First-principles data

## KTlIn2F4 (Pm)
PBEsol results
remark: doubtful: the cell and its end members may not have kept one structure
excess enthalpy over a mechanical mixture of Pm KTl3F4 and Pm KIn3F4: -13.08 meV per atom

## KTl2InF4 (Pm)
HISS+SOC results
remark: doubtful: it includes the strain energy of another functional's geometry
excess enthalpy over a mechanical mixture of Pm KTl3F4 and Pm KIn3F4: -12.89 meV per atom